| Formula | Symmetry | Case | Functional | Remark | Result |
|---|---|---|---|---|---|
| Ti2TaSi2 | P4/mbm | - | AM05 | - | N(E) within ~0.2 eV of EF 0.446 states/eV per atom |
| Fe5Si | P-3m1 | Al substituting for Si, 1 in 6 | r2SCAN meta-GGA | - | N(E) within ~0.4 eV of EF 0.632 states/eV per atom; spin polarisation near the Fermi level -35.22 %; total magnetic moment per cell 69.67 μB; maximum local spin moment 2.549 μB |
| Zr2Ta2NbFe | C2/m | - | BEEF-vdW | - | formation energy -0.08 eV atom⁻¹ |
| Zr2RuPd | P4/mmm | - | PET-OMat-S (machine-learned potential) | - | elastic constant C44 35.96 GPa; Poisson's ratio (Hill) 0.392; aggregate compressional wave velocity VP 4.700 km s⁻¹; transverse acoustic velocity vT in polycrystalline form 1.978 km s⁻¹; θD from the mean sound velocity 253.2 K |
| CoTi2Si2 | P4/mbm | neutral Si vacancy, 30-atom cell, from the pure elements | DFT (PBEsol) | - | E_f 3.60 eV |
| In2AlN2As | Imm2 | (100) surface, 7.3 Å film | DFT (PBEsol) | - | conduction band minimum below the vacuum level 4.46 eV |
| In4P3As | P3m1 | (11-20) surface plane, 4.2 Å film | r2SCAN+D3(BJ)-ATM | - | specific surface energy 0.62 J/m^2 |
| Hf2CrB6 | P6/mmm | (10-10) surface, 4.6 Å film | PBEsol+DMFT | - | largest lasting magnetic moment of any d shell in the paramagnetic regime 1.061 μB; largest instantaneous d-electron local moment 2.122 μB; quasiparticle mass renormalisation 2.120 |
| Ag2HgGeS2Se2 | Fmm2 | (110) surface plane, 8.6 Å film | r2SCAN meta-GGA | - | VBM depth below vacuum 5.96 eV |
| LaAuS2 | C2/m | - | MACE-MPA-0 (machine-learned potential) | - | volume 28.9 Å³ per atom |
| KMnCl3 | P-1 | Fe at the Mn position, 1 in 6 | r2SCAN meta-GGA | - | total magnetic moment per cell 1 μB; maximum local spin moment 4.393 μB |
| Cd3ZnS3Se | Amm2 | In at the Cd position (next to 2 S and 2 Se), 1 in 12 | r2SCAN meta-GGA | - | substitution energy E_sub 0.93 eV |
| Ca2Co3O8 | C2/m | - | HSE06 hybrid DFT | - | maximum local spin moment 0.936 μB |
| Ba2HgS3 | Pnma | P substituting for S (site 3 of 3), 4.17% P | r2SCAN meta-GGA | - | unit cell dimension a 8.983 Å; b 4.390 Å; unit-cell edge length c 17.39 Å; mean shortest interatomic distance from the doping site 2.460 Å; relative change in mean atomic volume 0.333 % |
| NbGe | - | (001) thin film, about 10 Å thick, with Ti for the outermost Nb | MS-PBEl | - | N(E) within ~0.2 eV of EF 0.592 states/eV per atom |
| Ag8Sb | I4/mmm | - | r2SCAN+SOC | - | N(E) within ~0.2 eV of EF 0.257 states/eV per atom |
| In2AlAsSb2 | I-4m2 | (100) surface plane, 6.6 Å film | MS-B86bl | - | theoretical energy gap 0.21 eV |
| CsCl-type LiTl | - | (110) surface plane, 21.7 Å film | DFT-LDA | - | E_vac − EF 3.76 eV |
| L12 VIr3 | - | Zr at the vanadium position, 25% Zr | r2SCAN meta-GGA | - | N(E) within ~0.4 eV of EF 0.525 states/eV per atom |
| CsRbAg2HfSe4 | P2 | Ta at the Hf position, 1 in 4 | DFT (PBEsol) | doubtful | total magnetic moment per cell 0.500 μB; maximum local spin moment 0.213 μB |
| Mg2Cd2ZnTe5 | I-4m2 | In substituting for Cd, 10% In | r2SCAN meta-GGA | doubtful: the moment doesn't fit the electron count, so bands are partly filled on this k-mesh | theoretical largest spacing between adjacent energy levels near the Fermi level 1.479 eV; theoretical energy separation between the highest filled and lowest empty states 0.000 eV |
| Pd13Sn2 | P-1 | (010) surface plane, 11.9 Å film | HSEsol | - | N(E) within ~0.2 eV of EF 0.617 states/eV per atom |
| Ti4Pt5Zn | P4/mmm | (101) surface plane, 11.1 Å film | vdW-DF2 | doubtful: it includes the strain energy of another functional's geometry | specific surface energy 1.32 J/m^2 |
| Zr5TiZn6 | Cmmm | (010) surface plane, 13.8 Å film | SevenNet-0 (machine-learned potential) | - | specific surface energy 1.51 J/m^2 |